Computed values

rev-vdW-DF2 run on HexSH adsorbed on Mo(110), with half a layer of O in threefold hollows (2×1), coverage 0.89 per nm², intact (remark: not checked against measurements; at best metastable, as a reacted form is lower in r2SCAN+rVV10) finished: adsorbate binding energy Eb (more negative = stronger binding) = -1.43 eV
ωB97M-V//r2SCAN+rVV10 run on adsorbed InBr3 on alpha-cristobalite SiO2(101), 4.9 single SiOH/nm², adsorbed without dissociation, 0.61/nm² (remark: the same calculation in r2SCAN+rVV10 missed its lab check; counts from the monomer, though the vapour can be largely dimers) finished: adsorbate binding energy Eb (more negative = stronger binding) = -1.24 eV